Calculated properties

The reaction O-H* + Si(OH)(OtBu)3 → O-Si(OH)(OtBu)2* + tBuOH (Si(OH)(OtBu)3 = tris(tert-butoxy)(hydroxy)silane) at a full inhibitor layer of (dimethylamino)trimethylsilane (bound by SiMe3(NMe2) + H* → SiC3H9* + C2H7N; 0.7 per nm²) on methylated amorphous SiO2 as a model for SiOCH, with 2.8 Si–CH3 nm⁻² and 1.4 OH nm⁻² (1.45 nm² cell) was studied in r2SCAN+rVV10 (remark: one patch of a glass that a learned potential made; the slab may have a lower form), where its Bader net atomic charge of the reacting H at the saddle point equals 0.66 e and its Bader net atomic charge of the reacting Si at the saddle point equals 3.32 e.